{"formula": "BaMoF₆(11-20) surface", "sg": "R-3m", "case": "3.7 Å thick film", "xc": "PET-OMat-S (machine-learned potential)", "surface energy [J/m2]": 0.19}